Simulation summary

Formula, Space group, Case, Theory, Remark, Result
Ba3Sc(CO3)F7, Cmcm, "F vacancy, site 16h at 0.12 0.24 0.5", r2SCAN with HSE06 band edges, -, unpaired electrons (charge +1) 0.00; unpaired electrons (charge 0) 1; unpaired electrons (charge -1) 0.00
Ca6Sb2AsP, P21/c, C_As, r2SCAN+rVV10 with HSE06 band edges, -, unpaired electrons (charge +1) 2; unpaired electrons (charge 0) 1; unpaired electrons (charge -1) 0.00
Zn3(AsO4)2, P21/c, Mo on As's site, r2SCAN with HSE06 band edges, -, unpaired electrons (charge +1) 0.00; unpaired electrons (charge 0) 1; unpaired electrons (charge -1) 0.00
GaTeCl, Pnnm, v_Ga, r2SCAN+rVV10 with HSE06 band edges, further charges may be stable, unpaired electrons (charge +1) 0.00; unpaired electrons (charge 0) 1; unpaired electrons (charge -1) 0.00; unpaired electrons (charge -2) 1; unpaired electrons (charge -3) 0.00